- Pb2ZrTiO6 (R3m): RPBE (remark: doubtful: it includes the strain energy of another functional's geometry) energy relative to the Amm2 structure 2.30 meV/atom
- Re2S3Se (P3m1): DFT (LDA) volume 17 Å³ per atom
- ordered Ta₁.₅Nb₁.₅Sn (Pmm2): TPSS calculated band gap 0.0 eV
- Ag3SBr (R3): DFT (PBEsol) (remark: doubtful) mean electronic relative permittivity 8.592, long-wavelength refractive index (mean over directions) 2.931
- MoLiCsSe₄ (F-43m): PET-MAD-S 1.6 (machine-learned potential) (remark: without LO-TO splitting) highest zone-center phonon frequency 371 cm⁻¹
- SbFeO₃ (P4mm): DFT (PBEsol) (remark: not the ground state) net magnetic moment 1.0 μB per atom
- antiperovskite Fe3GaN (Pm-3m): DFT (r2SCAN) net magnetic moment 1.2 μB per atom
- CuCoGeSi (Pm), -0.8% strain applied along the [010] axis: DFT (PBE) volume 14 Å³ per atom
- MoSeTe, nanosheet: DFT (PBEsol) lattice constant a 3.380 Å, mean distance to the nearest neighbour 2.586 Å, height between the outermost atoms 3.474 Å, shortest distance from Te to its first shell of neighbours 2.697 Å, longest distance from Te to its first shell of neighbours 2.697 Å
- ordered Ga₀.₆In₀.₂Al₀.₂N (Cm): PET-OMat-S (machine-learned potential) formation energy -0.2 eV per atom
- Sn₂In₄Au₃ (P3m1): DFT (LDA) density of states within about 0.2 eV of the Fermi level 0.358 states/eV per atom
- half-Heusler LuNiSb (F-43m): DFT (LDA) (remark: without LO-TO splitting) highest zone-center phonon frequency 203 cm⁻¹